First-principles data

| Formula | Space group | Method | Remark | Result |
|---|---|---|---|---|
| ordered Hf0.2Zr0.8N | I4/m, tetragonal | PBEsol | - | calculated bandgap 0.00 eV |
| HgBeSe2 | I-42d, tetragonal | AMSET without the carriers' screening of phonons (r2SCAN's bands fitted to HSE06's, with spin-orbit coupling) | - | p-type carrier mobility at 600 K computed with AMSET 9 cm²/Vs; AMSET power factor S²σ at optimal hole doping at 600 K 7.9 μW/(cm K²); AMSET thermopower at 600 K for 10¹⁹ cm⁻³ hole doping 409 μV K⁻¹; p-type zT_max at 600 K for an assumed κ_lat 0.34; μh (AMSET, 600 K, second-best axis) 8 cm²/Vs; inverse hole lifetime due to polar phonons in the impurity-free crystal at 600 K 262.4 per ps |
| Fe2Ni3 | C2/m, monoclinic | r²SCAN | - | formation energy -0.07 eV atom⁻¹ |
| U3O7F | Amm2, orthorhombic | r2SCAN+U | without scattering by spins | r2SCAN+U phonon thermal conductivity in the a direction at room temperature from Boltzmann transport theory 12.18 W/mK; r2SCAN+U phonon thermal conductivity in the b direction at room temperature from the Boltzmann transport equation 5.26 W/mK; κph ∥ c (300 K, BTE, r2SCAN with Hubbard U) 4.41 W/mK; maximum directional κL at room temperature from the r2SCAN+U phonon Boltzmann transport equation 12.18 W/mK; average κL at room temperature without isotope scattering (r2SCAN+U, phonon BTE) 7.29 W/mK |